Simulation summary

crystal; case; method; remark; result
W self-diffusion along the Σ13 (431)[-111] symmetric tilt grain boundary in bcc W; -; RPBE; the same calculation in r2SCAN missed its lab check; "migration activation energy of W monovacancies along [-111] 0.89 eV; migration activation energy of W monovacancies along [2-57] 0.89 eV; W self-interstitial migration energy along [-111] 0.62 eV; W self-interstitial migration energy along [2-57] 0.62 eV"
reaction CH3CCH2(a) → CH3CCH(a) + H(a) on Al-terminated γ-TiAl(110); -; r2SCAN+rVV10//rev-vdW-DF2; "the same calculation in rev-vdW-DF2 missed its lab check; the slab's lower magnetic state isn't used"; forward activation barrier from the adsorbed reactant 0.31 eV
a-InGaZnO (In:Ga:Zn = 2:1:1) with one O atom replaced by Cl; E_F = E_C, μ = ½E(Cl2) and ½E(O2), site with original d(O–Ga) = 1.84 Å, d(O–Zn) = 1.86 Å, d(O–In) = 2.14 Å; HISS; "a learned potential made the glass; not checked against measurements; one site in one model; includes a lasting rearrangement of the glass"; defect formation energy, q = +1 1.34 eV
gaseous LaCl2(SH); name: dichloro(sulfanyl)lanthanum; binary-encounter-Bethe (BEB) theory on Hartree-Fock orbitals with an ωB97M-V threshold; "not checked against measurements; Hartree-Fock's electronic state may differ from DFT's"; "total electron impact ionisation cross-section at 70 eV 15.2 Å²; total electron impact ionisation cross-section at 100 eV 14.4 Å²; total electron impact ionisation cross-section at 200 eV 11.0 Å²; total electron impact ionisation cross-section at 500 eV 6.22 Å²; total electron impact ionisation cross-section at 1000 eV 3.71 Å²"